First-principles data

product complex of the gas-phase protolysis Co(acac)2 + HI → Co(acac)I + Hacac, quartet; Hacac: acetylacetone (enol), acac: acetylacetonate by PBE0-D3(BJ)//ωB97X-D3(BJ) (remark: not checked against measurements) → H(298 K) − ΣH(free reactants, 298 K) -76.3 kJ/mol
a-InGaZnO4 with 6.9 surface OH sites per nm², band of the bend of OH bonded to two Zn (mixed with the bend of OH bonded to Ga; the higher in wavenumber of 2 such; one mode per cell) at the reacting site before the step O-H* + O-SiH3* → (O)2SiH2* + H2 (earlier: SiH3(NiPr2) binds at O-H and loses NiPr2 as HNiPr2), in-plane cell area of 1.2 nm² by PBEsol (remark: not checked against measurements; one small patch, and a learned potential made the glass) → integrated IR absorption intensity per cell, polarised along the surface normal 0.8 km/mol
zinc-blende GaAs (space group F-43m), Ga on As's site next to a vacancy of As, charge +2, spin 1/2, about Cs symmetry by HSE06 (remark: probably depends on the cell's size) → total net spin on arsenic atoms 0.41 electrons, total net spin on gallium atoms 0.59 electrons
a free-standing (011) film of 8 cation layers cut from polar orthorhombic (Pca21) ZrO2, polar axis c, with 2 × (O replaced by 2 F) on each face per 38 Å² cell by LDA on r²SCAN+rVV10 geometries (remark: not checked against measurements; includes the effect of the field from its faces' net charge; the bare film is only metastable; it may have no barrier to the lower form; only metastable) → formation energy of the F-substituted slab from the clean slab and HF with loss of H2O, per O replaced by 2 F (negative if favourable) -2.434 eV
clean rutile TiO2(110) slab, ordered monolayer of the phosphonic acid C4H11O3P (R-PO(OH)2 → RPO3H* + H*, R = butyl, H* on a surface anion) by optB88-vdW on rev-vdW-DF2 geometries (remark: not checked against measurements; sensitive to the slab's thickness; a small difference, which magnifies errors; at one density or more, not every molecule is bonded to the surface; at one density or more, protons moved, so the layer isn't quite the equation's product) → ΔE_rxn per additional molecule for a coverage change from 3.49 to 5.23 nm⁻² (exothermic if negative) -1.5 eV
V2N (space group #162), Zn_V, rich limits from the elemental reference phases or the onset of spontaneous vacancy formation, neglecting secondary compound phases by r²SCAN (remark: not checked against measurements) → solution energy of Zn under V-rich conditions, relative to bulk Zn 2.66 eV, solution energy of Zn under N-rich conditions, relative to bulk Zn 1.02 eV
AlN(10-10), with one NH2 on each top Al and one H on each top N, Ga atom (bonded to 3 C, and to N of the surface) of intact adsorbed GaMe3, coverage 1.08 per nm² by HSE06 ΔSCF on r²SCAN+rVV10 geometries (remark: not checked against measurements) → shift in gallium 2p3/2 core-electron binding energy (ΔCEBE) from Ga bonded to 3 C in the free Ga(CH₃)₃ molecule -2.94 eV
the reaction Ni(CH3C(O)CHC(CH2)O)(acac)* → Ni(acac)* + CH3C(O)CHC(CH2)O* on Ni/Si-terminated NiSi(010) (axes b < a < c), acac: acetylacetonate by optB88-vdW//rev-vdW-DF2 (remark: this method puts whole depositions too far uphill) → reaction energy for separately adsorbed reactants and products -0.77 eV
amorphous In-Ga-O with In:Ga = 1:5, Ga atom (bonded to 4 O at 1.85 to 1.94 Å), sample 7, generated by quenching, no defect introduced by r²SCAN with semicore states (remark: such values missed their lab check; a learned potential made the glass) → ⁷¹Ga quadrupolar coupling constant C_Q -17.7 MHz
substitutional chlorine impurity (Cl_O) in an amorphous oxide of In and Zn in the atomic ratio 1:5, O site originally coordinated by three Zn at 1.96, 1.98 and 2.00 Å and one In at 2.23 Å by HSE06 (relaxed in HSE06) (remark: a learned potential made the glass; not checked against measurements; one site in one model) → Fermi level, counted upwards from the conduction band minimum, at which the ion takes two electrons and parts into a neutral O vacancy and a distant ion (charge +1) 0.78 eV
otherwise H-passivated C(111) diamond surface, reaction B(CH3)3(g) → B(CH3)2* + CH3* (dissociative adsorption) at two neighbouring top atoms (bare C and bare C), A = 0.88 nm² per surface cell by RPBE//r²SCAN+rVV10 (remark: not checked against measurements; a structure isn't fully relaxed; its electronic state is in doubt) → reactant adsorption energy (negative if bound) 0.76 eV, reaction energy from separated reactants to product -0.76 eV
Cl_i in a-In-Ga-Zn-O (In:Ga:Zn = 2:3:1) by HSE06 (remark: a learned potential made the glass; not checked against measurements; a lower hop is often missed; one hop doesn't show how mobile it is) → σ_site of the lowest single-jump barrier for Cl migration, charge -1 0.55 eV
Si-I, Pt_Si–S_Si center, charge 0, spin 1, about C3v symmetry, nucleus: S with 3 Si at 2.32 Å and 1 Pt at 2.42 Å, part of the defect, 2.42 Å from the atom with the most spin by HSE06 (remark: the ground state is unsure; sensitive to the k-mesh; rough, as it's sensitive to the k-mesh; the isotropic part lacks core polarization) → isotropic hyperfine parameter a for ³³S -5.38 MHz, anisotropic ³³S hyperfine parameter b (A∥ = a + 2b) -0.69 MHz
aqueous-phase ligand substitution step [Sn(H2O)5]²⁺ + NH2OH ⇄ [Sn(NH2OH)(H2O)4]²⁺ + H2O, ligand, in any protonation state: hydroxylamine by LC-ωPBE-D3(BJ)/SMD//B3LYP-D4 with no outer waters (remark: the same calculation in ωB97M-V/SMD missed its lab check; the method's mean absolute error on like measurements is 10.4 log units) → log10 of the association constant at 25 °C 5.4
Gd-substituted polar orthorhombic HfO2 with Gd on 6.25% of cation sites and 1.56% of the O sites vacant to compensate it, coherent with the (001) plane of the polar phase at 0% biaxial strain, in its own most stable orientation, one SQS supercell (Hf30Gd2O63) by r²SCAN+rVV10 → average effective coordination number of Gd 6.4, mean bond length at Gd sites 2.290 angstrom, average effective coordination number of Hf 6.7, mean bond length at Hf sites 2.129 angstrom, average effective coordination number of O 3.4, mean bond length at O sites 2.134 angstrom
wurtzite GaN (space group #186), F_N–In_Ga center, charge +1, spin 1/2, about Cs symmetry, nucleus: N with 3 Ga at 1.92 Å and 1 In at 2.12 Å, 2.12 Å from the atom with the most spin by DD-PBE0 on HSE06 geometries (remark: this charge is never the stable one) → ¹⁴N isotropic hyperfine coupling constant 26.0 MHz, dipolar hyperfine coupling T of ¹⁴N (A∥ = A_iso + 2T) 4.01 MHz, ¹⁴N nuclear quadrupole coupling constant -0.28 MHz, atomic spin population (Voronoi partitioning) 0.082 electrons
m-HfO2, Si_Hf–Si_Hf center, charge -1, spin 1/2, about C1 symmetry, nucleus: O with 1 Si at 1.67 Å and 2 Hf at 2.12 to 2.19 Å, 1.67 Å from the atom with the most spin by r²SCAN on HSE06 geometries (remark: this charge is never the stable one; in a test radical the isotropic part was over 25% off the all-electron value) → Fermi contact hyperfine coupling a_iso of ¹⁷O -53.6 MHz, ¹⁷O dipolar hyperfine coupling T (A∥ = a_iso + 2T) -7.45 MHz
gas-phase reaction Ir(hfac)(CO)2 + HCl → IrCl(CO)2 + Hhfac, Hhfac: hexafluoroacetylacetone (enol), hfac: hexafluoroacetylacetonate by r²SCAN-D4//ωB97X-D3(BJ) (remark: the same calculation in ωB97M-V missed its lab check on activation energies; the saddle lies below the separated products) → activation enthalpy at 298 K relative to the separated reactants on the singlet surface 73.2 kJ/mol
wurtzite ZnO (space group #186), Cu_Zn–Li_Zn center, charge 0, spin 1, about Cs symmetry, nucleus: Zn with 4 O at 1.96 to 1.97 Å, 3.21 Å from the atom with the most spin, mean of 2 alike by PBEsol on HSE06 geometries (remark: the isotropic part lacks core polarization) → isotropic part of the zinc-67 hyperfine coupling -4.33 MHz, Zn-67 anisotropic HFCC A_dip (A∥ = A_iso + 2A_dip) -0.56 MHz
Si DB (back bonds: 2 Si, 1 O) + S near the HfO2/Si(001) interface, 0.5 Å inside the Si from interface 1, where its top (001) surface meets HfO2 by r²SCAN (remark: one site in one model; the site was built around H, so may be tight; a lower structure may be missing; the passivant also bonds to other atoms; the defect moves or rebonds away from this site; not checked against measurements) → binding energy E_b referenced to an isolated S atom, positive for a bound state, with the defect charge unchanged at +1 4.21 eV, dissociation energy to release a free S atom with the Fermi level at the VBM of Si (positive if bound) 4.20 eV
glassy HfSiO4, reaction Si-O + H2S → Si-SH + H-O of one molecule with one Si-O bond, for one 1.63 Å Si–O bond chosen for a low-energy transition state, attacked Si bonded to 4 O, leaving O bonded to 1 Si and 1 Hf with a bond angle of 121° by PBE0-D3(BJ) on r²SCAN+rVV10 geometries (remark: barely checked against measurements; a learned potential made the glass; other bonds change too; probably about 0.2 eV too low, to judge by coupled cluster on molecules; the search is unsure in glasses with a metal; the highest of 2 saddles; includes the molecule's move from another atom, where it may react more easily) → activation energy E_a from the lowest-energy pre-reaction state at the bond 1.69 eV
Ru (space group P63/mmc), B-H pair (interstitial B and interstitial H), 96-site supercell, 3.49 Å apart, sharing 1 host neighbour, B beside 6 Ru, H beside 6 Ru by r²SCAN → relaxation volume difference ΔΩ_rel (pair minus sum of isolated defects) 0.0 Å3, greatest distance moved by a host atom 0.13 angstrom, q_Bader(B) -0.04 e, nearest B–Ru separation 2.01 angstrom, q_Bader(H) -0.20 e, nearest H–Ru separation 1.90 angstrom
V_Ge near the interface of HfO2/SiO2 on Si0.75Ge0.25(001) strained to Si, at 7.3 Å into Si0.75Ge0.25 off interface 4, the Si0.75Ge0.25 (001) lower face bordering SiO2, with bonds to 1 Ge and 3 Si by HSE06 (remark: one site in one model; one charge is only metastable; a nearby site is lower; a lower state of another sort isn't counted; not converged with the cell's size; this method missed its lab check) → +2/+1 trap level above the Si0.75Ge0.25 valence band edge -0.34 eV, conduction band minimum of Si0.75Ge0.25 minus the (+2/+1) charge transition level 1.25 eV, (+2/+1) charge transition level above the a-HfO2 VBM 3.13 eV, energy from the +2/+1 transition level up to the amorphous HfO2 CBM 2.42 eV, (+2/+1) charge transition level above the a-SiO2 VBM 3.70 eV, energy from the +2/+1 transition level up to the amorphous SiO2 CBM 3.77 eV
Ir interstitial in a-GeSe, for q = -1, averaged over cells with only the lowest-energy site of each counted by r²SCAN (remark: this method missed its lab check; a learned potential made the glass) → nearest-neighbor distance of Ir 2.39 angstrom
transition state of the gas-phase insertion TaH3Cp2 + GeH2 → TaH2(GeH3)Cp2, S = 0 pathway by ωB97X-D3(BJ) → imaginary frequency magnitude 126 cm^-1, total Hirshfeld charge of the reactant 1 fragment 0.31 e
Cl elimination from adsorbed SiHCl3 to adsorbed SiHCl2 on Si-terminated RhSi(011) (MnP-type, lattice axes b < a < c) carrying 10.1 F/nm², in-plane cell area 1.58 nm² by r²SCAN+rVV10//rev-vdW-DF2 (remark: the same calculation in rev-vdW-DF2 missed its lab check on clean surfaces' barriers; the surface itself rearranges; the layer rearranges into a lower form than its reference; the layer has a lower arrangement that the search missed; counts from the reactant's rearranged layer; the top may be too high, as its layer is in a higher form than the reactant's; may include a further rebuilding of the surface) → activation barrier relative to the adsorbed reactant 2.00 eV
SnS2 (space group P-3m1), 1T polytype, in shear on (0001) along [1-100], other stresses relaxed by r²SCAN+rVV10 (remark: the indices depend on the axes' setting, which may be turned 180° about c from the usual one) → strain energy at 1.4% shear strain 0.1 meV/atom, strain energy at 3.5% shear strain 0.7 meV/atom, strain energy at 5.2% shear strain 1.5 meV/atom, strain energy at 6.1% shear strain 1.9 meV/atom, strain energy at 7% shear strain 2.4 meV/atom, strain energy at 8% shear strain 2.9 meV/atom
amorphous indium gallium zinc oxide with an atomic ratio of In:Ga:Zn = 3:1:1, O atom (bonded to 2 In and 2 Ga at 1.86 to 2.20 Å), sample 5, generated by quenching, no defect introduced by r²SCAN with semicore states (remark: such values missed their lab check; a learned potential made the glass; the sign means little, as η is near 1) → ¹⁷O quadrupole coupling C_Q (eQV_zz/h) -1.76 MHz
Sc-N hydrolysis step in acidic wet etching of ScN (modeled by the ScCl2(H2O)-NHSc(OH)2(H2O) cluster) with aqueous H3O⁺, extra explicit H2O: 3, etchant: 1 mol/L, reaction type: hydrolysis by ωB97M-V/SMD//B3LYP-D4 (remark: this method missed its lab check; the change with temperature is unreliable; the metal has fewer neighbors than in many solids, so may react far more easily than its film; the metal may hold too few waters; ωB97M-V's barriers on metals are below measured ones; forms with a further bridge, which can be much lower, were left out) → free energy of activation ΔG_act (80 °C, max. rise from reactants or any prior minimum) 68.8 kJ/mol, base-10 logarithm of the per-bond Eyring rate in s⁻¹ at 80 °C and an etchant concentration of 1 mol L⁻¹ 2.7, free energy of activation ΔG_act (160 °C, max. rise from reactants or any prior minimum) 71.3 kJ/mol, base-10 logarithm of the per-bond Eyring rate in s⁻¹ at 160 °C and an etchant concentration of 1 mol L⁻¹ 4.4
amorphous Ga-Zn-O with Ga:Zn = 2:1, Ga atom (bonded to 4 O; 2.39 Å from the defect) at interstitial H (charge -1; as a hydroxyl; nearest metals Zn at 2.3 Å, Ga at 2.4 Å, Ga at 2.5 Å, Zn at 2.6 Å and Ga at 3.3 Å) by HSE06 on r²SCAN geometries (remark: such values missed their lab check; a learned potential made the glass; it may ionize in a larger cell; metals trap two of the electrons) → ⁷¹Ga quadrupolar coupling constant C_Q -12.0 MHz
glassy phosphosilicate network of composition Si32P4O74 with 0.125 P atoms per Si, reaction Si-O + CH3OH → Si-OCH3 + H-O of one molecule with one Si-O bond, local geometry of one 1.63 Å bond selected for an energetically low transition state: target Si linked to 4 O, outgoing O to 1 P and 1 Si at 155° relative to the reacting bond by r²SCAN+rVV10 (remark: not checked against measurements; the glass is a bond-switching model) → reactant complex energy with respect to the isolated molecule and the empty glass -0.55 eV
wet-etch acid hydrolysis of the Si-C bond of Si(OH)3-CH2F by H3O⁺ in water (cluster model of a low-κ film as made or after plasma), associative pathway, 3 additional explicit waters, etchant concentration 1 mol/L by LC-ωPBE-D3(BJ)/SMD//B3LYP-D4 (remark: this method missed its lab check; the change with temperature is unreliable; probably too high, as the hydronium must stay beside the bond) → base-10 logarithm of the per-bond Eyring rate in s⁻¹ at 80 °C and an etchant concentration of 1 mol L⁻¹ -17.4, base-10 logarithm of the per-bond Eyring rate in s⁻¹ at 160 °C and an etchant concentration of 1 mol L⁻¹ -13.5